Computed values

With r²SCAN+D4, we obtain for IRhTe (F-43m) a heat of formation of -0.43 eV per atom.

With r²SCAN+rVV10, we obtain for AcAsSe (P2_1/m) a heat of formation of -1.80 eV per atom.

With r2SCAN, we obtain for PdSnY (Pnma) a heat of formation of -0.99 eV per atom.

With r²SCAN+U, we obtain for La2Mn2O5 (Cmcm) a heat of formation of -2.83 eV per atom.

Calculations on CuF5Fe (P2/m) with PBE yield a heat of formation of -1.87 eV per atom.

Calculations on BaCuGe (P6_3/mmc) with PBE yield a heat of formation of -0.37 eV per atom.

Calculations on S5Sm2Sn (Pbam) with r2SCAN yield a heat of formation of -1.69 eV per atom.

With r²SCAN+U, we obtain for BaCo2O4Sr (I-4) a heat of formation of -2.03 eV per atom.

Calculations on Na2ZnH4 (Fddd) with PBE yield a heat of formation of -0.16 eV per atom.

Calculations on As2Ru2Sr (I4/mmm) with PBE yield a heat of formation of -0.66 eV per atom.

Calculations on Cs3Rb3S2Se (P-62m) with r²SCAN+rVV10 yield a heat of formation of -1.28 eV per atom.

Calculations on Ga3GeNi4 (R3) with PBE yield a heat of formation of -0.37 eV per atom.

With PBE, we obtain for CsEuInTe3 (Cmcm) a heat of formation of -1.05 eV per atom.

Calculations on Ce2Pt4RhSi3 (P4/nmm) with r2SCAN yield a heat of formation of -1.17 eV per atom.

With r²SCAN+U, we obtain for CoF6FeNa (P312) a heat of formation of -2.64 eV per atom.

Calculations on BeCN2 (R-3m) with r²SCAN+rVV10 yield a heat of formation of -0.32 eV per atom.

Calculations on KNaPbZn (Pmmn) with r²SCAN+rVV10 yield a heat of formation of -0.15 eV per atom.

With r²SCAN+U, we obtain for BaCo2O4 (I-4) a heat of formation of -1.68 eV per atom.

Calculations on PtScSn (P-62m) with r2SCAN yield a heat of formation of -1.07 eV per atom.

When BaC2 (I4/mmm) is measured, the formation enthalpy is -74.057 kJ/mol (298 K). With r²SCANh, we obtain for tetragonal barium dicarbide a heat of formation of -0.10 eV per atom.

When FePO4 (phase not stated) is measured, the formation enthalpy is -299.6 kcal/mol, or -2.165 eV/atom (298 K). With r2SCAN, we obtain for FePO4 (P1) a heat of formation of -2.08 eV per atom.

With r2SCAN, we obtain for O7Ti12 (P312) a heat of formation of -2.13 eV per atom.

With r2SCAN, we obtain for Au3K3Sb2 (R-3m) a heat of formation of -0.55 eV per atom.

Calculations on Ca2ThI6 (P3m1) with r²SCAN+rVV10 yield a heat of formation of -1.59 eV per atom.

Experimentally, BaSiO3 (P212121) has a formation enthalpy of -1623.6 kJ/mol (298 K). With PBE, we obtain for barium metasilicate (BaSiO3) (Pnma) a heat of formation of -2.96 eV per atom.

Calculations on trirutile-type lithium hexafluoromolybdate(IV) (P4_2/mnm) with r2SCAN yield a heat of formation of -2.95 eV per atom.

With r²SCAN+rVV10, we obtain for I3IrLa3 (I4_132) a heat of formation of -1.43 eV per atom.

With r²SCAN+U, we obtain for Fe2VO4 (R3m) a heat of formation of -1.90 eV per atom.

With r2SCAN, we obtain for AsB3O6 (C2) a heat of formation of -2.22 eV per atom.

Calculations on PtSc2 (Fddd) with PBE yield a heat of formation of -0.88 eV per atom.

With r2SCAN, we obtain for CdO5OsSr (C2/c) a heat of formation of -1.67 eV per atom.

With r2SCAN, we obtain for LiMnSe2 (R3m) a heat of formation of -0.85 eV per atom.